Simulation summary

(3-1-20)-oriented hexagonal cobalt surface [#194], unreconstructed stepped surface, (10-10) terraces with closely spaced top two planes, edge termination second lowest in PBEsol energy, with 5-fold coordinated Co as its least coordinated atom by LDA on rescaled PBEsol geometries (remark: not checked against measurements) -> WF 4.65 eV [measured: Co (phase not stated): work function = 5 eV (clean surface in vacuum)]